Computed values

With r2SCAN, we obtain for cubic Ba₂Ca₆Rh (space group Fm3̄m) a shortest Ca–Rh bond length of 2.79 angstrom and a shortest Ba–Ca bond length of 4.09 angstrom.

Calculations on hexagonal Zr₅MnAs₃ (space group P6₃/mcm) with r2SCAN yield an average on-site plus induced spin moment μs per Mn of 1.9 Bohr magnetons.

With r2SCAN+rVV10, we obtain for CsRb2Sb2Cl9 (space group P-3m1) an abs(CQ) for Rb of 0.666 MHz, a highest nuclear quadrupole resonance frequency of rubidium of 0.333 MHz, a zz component of the Sb electric-field-gradient tensor in its principal axis system of -5.47 ×10²¹ V/m², an EFG asymmetry (Sb) of 0.00, an abs(CQ) for Sb of 71.8 MHz and a highest nuclear quadrupole resonance frequency of antimony of 21.5 MHz.

Calculations on orthorhombic CdVO₃ (space group Pnma) with r2SCAN+U yield a theoretical minimum direct band gap of 1.50 eV.

With r2SCAN+rVV10, we obtain for rhombohedral Ag₃BiSe₃ (space group R3̄) a volume of 24 Å³ per atom.

Calculations on triclinic RbTlGeO₃ (space group P1̄) with r2SCAN shifted to the HSE06 gap yield a n (λ = 589 nm, E at 25° to b) of 1.86, a refractive index (589 nm, 34° from c) of 1.89 and a refractive index at 589 nm in a direction 16° from the a axis of 1.93.

Calculations on Y2Ni2In (space group P4/mbm) with r2SCAN yield a spectral width of the indefinite-permittivity range of 0.00 eV and an average interband dielectric loss factor ε″ over the 800–2500 nm band of 41.

With r2SCAN, we obtain for orthorhombic TiVRu (space group Cmcm) a mean Bader charge on titanium atoms of 1.16 e, a mean Bader charge on vanadium atoms of 0.32 e and a mean Bader charge on ruthenium atoms of -1.48 e.

With r2SCAN, we obtain for orthorhombic Sc₃SbP (space group Pmmn) a DOS at EF with SOC of 0.55 per eV per atom.

With r2SCAN, we obtain for tetragonal YCoRh₂B (space group P4/mmm) a zz component of the Rh electric-field-gradient tensor in its principal axis system of -5.97 ×10²¹ V/m², an EFG asymmetry (Rh) of 0.08, a zz component of the B electric-field-gradient tensor in its principal axis system of -0.04 ×10²¹ V/m², an EFG asymmetry (B) of 0.00, an abs(CQ) for B of 0.041 MHz and a highest nuclear quadrupole resonance frequency of boron of 0.020 MHz.

Calculations on trigonal CoCu (space group P3̄m1) with r2SCAN yield a ⟨V_Bader⟩(Co) of 11.0 Å3 and a ⟨V_Bader⟩(Cu) of 11.2 Å3.

Calculations on monoclinic SnGe₂F₆ (space group C2/c) with r2SCAN yield an Eg (r2SCAN, no SOC) of 3.90 eV.

Calculations on monoclinic C₁₂H₄Br₄O₂ (space group P2₁/c) with r2SCAN+rVV10 yield a Br 4p orbital occupancy per atom of 5.0 and a DOS-weighted average of E − E_VBM over occupied Br 4p states of -2.36 eV.

Calculations on tetragonal FrCuF₃ (space group I4/mcm) with r2SCAN yield a distance to the convex hull of 9 meV per atom, a ρ_calc of 6.50 g/cm^3 and a SOC-corrected formation energy of -2.300 eV/atom.

With r2SCAN+U shifted to the HSE06 gap, we obtain for monoclinic CrPO₄·H₂O (space group C2/c) a refractive index (589 nm, 55° from c) of 1.71, a RI at 589 nm (along b) of 1.78 and a refractive index at 589 nm in a direction 29° from the a axis of 1.84.

Calculations on cubic HfPd (space group Pm3̄m) with r2SCAN yield a ħω_p of 6.52 eV, a root-mean-square Fermi velocity of 6.00 ×10⁵ m/s and a resistivity–mean free path product (ρλ) of 7.04 ×10⁻¹⁶ Ω m².